Q: What does r2SCANh give for Pb3(PO4)2 (C2/c, #15)?
A: The reaction energy for loss of solid PbO is 0.85 eV per formula unit of PbO.